Task: estimate the r2SCAN+rVV10 result for SiH(NMe2)3 adsorbed on α-cristobalite SiO2(101) with 2.4 OSiMe3 and 2.4 OH per nm² (non-dissociative adsorption, θ = 0.61 nm⁻²) (remark: distant slab atoms move, so it may depend on the cell's size; one of several forms of this termination).
Answer: O-H(surf)···N hydrogen bond length (shortest, H···N) 1.69 Å, largest change in Si-N bond length on adsorption 0.047 Å, largest change in C-N bond length on adsorption 0.025 Å and largest change in C-H bond length on adsorption -0.010 Å

Q: What does r2SCAN+rVV10 give for MeNHNH2 adsorbed on hydroxylated α-Al2O3(0001), with 15.3 bridging OH per nm² (non-dissociative adsorption, θ = 0.73 nm⁻²)?
A: The O-H(surf)···N hydrogen bond length (shortest, H···N) is 1.81 Å and the largest change in N-H bond length on adsorption is 0.014 Å.

Task: estimate the r2SCAN+rVV10 result for Si(OEt)4 adsorbed on β-Si3N4(0001) with 6.0 OH and 6.0 NH per nm² (non-dissociative adsorption, θ = 0.67 nm⁻²) (remark: the surface is metastable, as it has a lower form).
Answer: shortest donor-H-to-acceptor distance in O-H···O hydrogen bonds from the surface 1.80 Å and largest change in C-O bond length on adsorption 0.019 Å

Q: What does r2SCAN+rVV10 give for HBr/Si(100)-(2×1) with OH and H on opposite ends of each dimer and every OH on the same side of the row (non-dissociative adsorption, θ = 0.85 nm⁻²) (remark: at best metastable, as a reacted form is lower in r2SCAN+rVV10)?
A: The length of the shortest Br-H···O H-bond, measured from the adsorbate H atom to the acceptor is 1.45 Å and the largest change in Br-H bond length on adsorption is 0.118 Å.